Relaxed structures from a DFT study of MgAl2O4 (Fd-3m); in tension along [100]

They can include metastable forms, forms that only their symmetry keeps from distorting, and reference structures, such as a clean host or a free molecule. Many lattices were held, and may come from another functional.

The crystal (MgAl2O4), relaxed in r2SCAN with its tensile strain held at 1% and its other strains free:
{"group": "I4_1/amd", "origin": 2, "cell": {"a": 5.691, "c": 8.158}, "sites": [["Al", "8c", 0, 0, 0], ["Mg", "4b", 0, 0.25, 0.375], ["O", "16h", 0, 0.0261, 0.7646]]}

The crystal (MgAl2O4), relaxed in r2SCAN with its tensile strain held at 2.5% and its other strains free:
{"group": "I4_1/amd", "origin": 2, "cell": {"a": 5.662, "c": 8.279}, "sites": [["Al", "8c", 0, 0, 0], ["Mg", "4b", 0, 0.25, 0.375], ["O", "16h", 0, 0.0247, 0.7661]]}

The crystal (MgAl2O4), relaxed in r2SCAN with its tensile strain held at 5% and its other strains free:
{"group": "I4_1/amd", "origin": 2, "cell": {"a": 5.617, "c": 8.481}, "sites": [["Al", "8c", 0, 0, 0], ["Mg", "4b", 0, 0.25, 0.375], ["O", "16h", 0, 0.0228, 0.768]]}

The crystal (MgAl2O4), relaxed in r2SCAN with its tensile strain held at 7.5% and its other strains free:
{"group": "I4_1/amd", "origin": 2, "cell": {"a": 5.576, "c": 8.683}, "sites": [["Al", "8c", 0, 0, 0], ["Mg", "4b", 0, 0.25, 0.375], ["O", "16h", 0, 0.0213, 0.7693]]}

The crystal (MgAl2O4), relaxed in r2SCAN with its tensile strain held at 10% and its other strains free:
{"group": "I4_1/amd", "origin": 2, "cell": {"a": 5.54, "c": 8.885}, "sites": [["Al", "8c", 0, 0, 0], ["Mg", "4b", 0, 0.25, 0.375], ["O", "16h", 0, 0.0203, 0.7699]]}

The crystal (MgAl2O4), relaxed in r2SCAN with its tensile strain held at 12.5% and its other strains free:
{"group": "I4_1/amd", "origin": 2, "cell": {"a": 5.507, "c": 9.087}, "sites": [["Al", "8c", 0, 0, 0], ["Mg", "4b", 0, 0.25, 0.375], ["O", "16h", 0, 0.0196, 0.7701]]}

The crystal (MgAl2O4), relaxed in r2SCAN with its tensile strain held at 15% and its other strains free:
{"group": "I4_1/amd", "origin": 2, "cell": {"a": 5.481, "c": 9.289}, "sites": [["Al", "8c", 0, 0, 0], ["Mg", "4b", 0, 0.25, 0.375], ["O", "16h", 0, 0.0194, 0.7696]]}

The crystal (MgAl2O4), relaxed in r2SCAN with its tensile strain held at 17.5% and its other strains free:
{"group": "I4_1/amd", "origin": 2, "cell": {"a": 5.459, "c": 9.491}, "sites": [["Al", "8c", 0, 0, 0], ["Mg", "4b", 0, 0.25, 0.375], ["O", "16h", 0, 0.0195, 0.7687]]}

The crystal (MgAl2O4), relaxed in r2SCAN with its tensile strain held at 20% and its other strains free:
{"group": "I4_1/amd", "origin": 2, "cell": {"a": 5.44, "c": 9.692}, "sites": [["Al", "8c", 0, 0, 0], ["Mg", "4b", 0, 0.25, 0.375], ["O", "16h", 0, 0.0197, 0.7674]]}

The crystal (MgAl2O4), relaxed in r2SCAN with its tensile strain held at 25% and its other strains free:
{"group": "I4_1/amd", "origin": 2, "cell": {"a": 5.415, "c": 10.096}, "sites": [["Al", "8c", 0, 0, 0], ["Mg", "4b", 0, 0.25, 0.375], ["O", "16h", 0, 0.0206, 0.7638]]}

The crystal (MgAl2O4), relaxed in r2SCAN with its tensile strain held at 27.5% and its other strains free:
{"group": "I4_1/amd", "origin": 2, "cell": {"a": 5.405, "c": 10.298}, "sites": [["Al", "8c", 0, 0, 0], ["Mg", "4b", 0, 0.25, 0.375], ["O", "16h", 0, 0.021, 0.7618]]}

The crystal (MgAl2O4), relaxed in r2SCAN with its tensile strain held at 22.5% and its other strains free:
{"group": "I4_1/amd", "origin": 2, "cell": {"a": 5.425, "c": 9.894}, "sites": [["Al", "8c", 0, 0, 0], ["Mg", "4b", 0, 0.25, 0.375], ["O", "16h", 0, 0.0201, 0.7657]]}

The crystal (MgAl2O4), relaxed in PBEsol with its tensile strain held at 1% and its other strains free:
{"group": "I4_1/amd", "origin": 2, "cell": {"a": 5.711, "c": 8.188}, "sites": [["Al", "8c", 0, 0, 0], ["Mg", "4b", 0, 0.25, 0.375], ["O", "16h", 0, 0.026, 0.7646]]}

The crystal (MgAl2O4), relaxed in PBEsol with its tensile strain held at 2.5% and its other strains free:
{"group": "I4_1/amd", "origin": 2, "cell": {"a": 5.682, "c": 8.309}, "sites": [["Al", "8c", 0, 0, 0], ["Mg", "4b", 0, 0.25, 0.375], ["O", "16h", 0, 0.0245, 0.7661]]}

The crystal (MgAl2O4), relaxed in PBEsol with its tensile strain held at 5% and its other strains free:
{"group": "I4_1/amd", "origin": 2, "cell": {"a": 5.635, "c": 8.512}, "sites": [["Al", "8c", 0, 0, 0], ["Mg", "4b", 0, 0.25, 0.375], ["O", "16h", 0, 0.0224, 0.7682]]}

The crystal (MgAl2O4), relaxed in PBEsol with its tensile strain held at 7.5% and its other strains free:
{"group": "I4_1/amd", "origin": 2, "cell": {"a": 5.593, "c": 8.715}, "sites": [["Al", "8c", 0, 0, 0], ["Mg", "4b", 0, 0.25, 0.375], ["O", "16h", 0, 0.0208, 0.7695]]}

The crystal (MgAl2O4), relaxed in PBEsol with its tensile strain held at 10% and its other strains free:
{"group": "I4_1/amd", "origin": 2, "cell": {"a": 5.555, "c": 8.917}, "sites": [["Al", "8c", 0, 0, 0], ["Mg", "4b", 0, 0.25, 0.375], ["O", "16h", 0, 0.0196, 0.7703]]}

The crystal (MgAl2O4), relaxed in PBEsol with its tensile strain held at 12.5% and its other strains free:
{"group": "I4_1/amd", "origin": 2, "cell": {"a": 5.523, "c": 9.12}, "sites": [["Al", "8c", 0, 0, 0], ["Mg", "4b", 0, 0.25, 0.375], ["O", "16h", 0, 0.0188, 0.7706]]}

The crystal (MgAl2O4), relaxed in PBEsol with its tensile strain held at 15% and its other strains free:
{"group": "I4_1/amd", "origin": 2, "cell": {"a": 5.496, "c": 9.322}, "sites": [["Al", "8c", 0, 0, 0], ["Mg", "4b", 0, 0.25, 0.375], ["O", "16h", 0, 0.0185, 0.7701]]}

The crystal (MgAl2O4), relaxed in PBEsol with its tensile strain held at 17.5% and its other strains free:
{"group": "I4_1/amd", "origin": 2, "cell": {"a": 5.473, "c": 9.525}, "sites": [["Al", "8c", 0, 0, 0], ["Mg", "4b", 0, 0.25, 0.375], ["O", "16h", 0, 0.0185, 0.7693]]}

The crystal (MgAl2O4), relaxed in PBEsol with its tensile strain held at 20% and its other strains free:
{"group": "I4_1/amd", "origin": 2, "cell": {"a": 5.454, "c": 9.728}, "sites": [["Al", "8c", 0, 0, 0], ["Mg", "4b", 0, 0.25, 0.375], ["O", "16h", 0, 0.0187, 0.7681]]}

The crystal (MgAl2O4), relaxed in PBEsol with its tensile strain held at 25% and its other strains free:
{"group": "I4_1/amd", "origin": 2, "cell": {"a": 5.427, "c": 10.133}, "sites": [["Al", "8c", 0, 0, 0], ["Mg", "4b", 0, 0.25, 0.375], ["O", "16h", 0, 0.0195, 0.7647]]}

The crystal (MgAl2O4), relaxed in PBEsol with its tensile strain held at 27.5% and its other strains free:
{"group": "I4_1/amd", "origin": 2, "cell": {"a": 5.417, "c": 10.336}, "sites": [["Al", "8c", 0, 0, 0], ["Mg", "4b", 0, 0.25, 0.375], ["O", "16h", 0, 0.0201, 0.7625]]}

The crystal (MgAl2O4), relaxed in PBEsol with its tensile strain held at 22.5% and its other strains free:
{"group": "I4_1/amd", "origin": 2, "cell": {"a": 5.439, "c": 9.93}, "sites": [["Al", "8c", 0, 0, 0], ["Mg", "4b", 0, 0.25, 0.375], ["O", "16h", 0, 0.0191, 0.7665]]}

The crystal (MgAl2O4), relaxed in RPBE with its tensile strain held at 1% and its other strains free:
{"group": "I4_1/amd", "origin": 2, "cell": {"a": 5.796, "c": 8.309}, "sites": [["Al", "8c", 0, 0, 0], ["Mg", "4b", 0, 0.25, 0.375], ["O", "16h", 0, 0.0263, 0.7646]]}

The crystal (MgAl2O4), relaxed in RPBE with its tensile strain held at 2.5% and its other strains free:
{"group": "I4_1/amd", "origin": 2, "cell": {"a": 5.767, "c": 8.432}, "sites": [["Al", "8c", 0, 0, 0], ["Mg", "4b", 0, 0.25, 0.375], ["O", "16h", 0, 0.0251, 0.7658]]}

The crystal (MgAl2O4), relaxed in RPBE with its tensile strain held at 5% and its other strains free:
{"group": "I4_1/amd", "origin": 2, "cell": {"a": 5.72, "c": 8.638}, "sites": [["Al", "8c", 0, 0, 0], ["Mg", "4b", 0, 0.25, 0.375], ["O", "16h", 0, 0.0234, 0.7675]]}

The crystal (MgAl2O4), relaxed in RPBE with its tensile strain held at 7.5% and its other strains free:
{"group": "I4_1/amd", "origin": 2, "cell": {"a": 5.68, "c": 8.843}, "sites": [["Al", "8c", 0, 0, 0], ["Mg", "4b", 0, 0.25, 0.375], ["O", "16h", 0, 0.0223, 0.7683]]}

The crystal (MgAl2O4), relaxed in RPBE with its tensile strain held at 10% and its other strains free:
{"group": "I4_1/amd", "origin": 2, "cell": {"a": 5.643, "c": 9.049}, "sites": [["Al", "8c", 0, 0, 0], ["Mg", "4b", 0, 0.25, 0.375], ["O", "16h", 0, 0.0215, 0.7687]]}

The crystal (MgAl2O4), relaxed in RPBE with its tensile strain held at 12.5% and its other strains free:
{"group": "I4_1/amd", "origin": 2, "cell": {"a": 5.613, "c": 9.255}, "sites": [["Al", "8c", 0, 0, 0], ["Mg", "4b", 0, 0.25, 0.375], ["O", "16h", 0, 0.0212, 0.7684]]}

The crystal (MgAl2O4), relaxed in RPBE with its tensile strain held at 15% and its other strains free:
{"group": "I4_1/amd", "origin": 2, "cell": {"a": 5.586, "c": 9.46}, "sites": [["Al", "8c", 0, 0, 0], ["Mg", "4b", 0, 0.25, 0.375], ["O", "16h", 0, 0.0212, 0.7676]]}

The crystal (MgAl2O4), relaxed in RPBE with its tensile strain held at 17.5% and its other strains free:
{"group": "I4_1/amd", "origin": 2, "cell": {"a": 5.564, "c": 9.666}, "sites": [["Al", "8c", 0, 0, 0], ["Mg", "4b", 0, 0.25, 0.375], ["O", "16h", 0, 0.0214, 0.7665]]}

The crystal (MgAl2O4), relaxed in RPBE with its tensile strain held at 22.5% and its other strains free:
{"group": "I4_1/amd", "origin": 2, "cell": {"a": 5.532, "c": 10.077}, "sites": [["Al", "8c", 0, 0, 0], ["Mg", "4b", 0, 0.25, 0.375], ["O", "16h", 0, 0.0222, 0.7631]]}

The crystal (MgAl2O4), relaxed in RPBE with its tensile strain held at 25% and its other strains free:
{"group": "I4_1/amd", "origin": 2, "cell": {"a": 5.52, "c": 10.283}, "sites": [["Al", "8c", 0, 0, 0], ["Mg", "4b", 0, 0.25, 0.375], ["O", "16h", 0, 0.0227, 0.7611]]}

The crystal (MgAl2O4), relaxed in RPBE with its tensile strain held at 20% and its other strains free:
{"group": "I4_1/amd", "origin": 2, "cell": {"a": 5.546, "c": 9.872}, "sites": [["Al", "8c", 0, 0, 0], ["Mg", "4b", 0, 0.25, 0.375], ["O", "16h", 0, 0.0218, 0.7649]]}
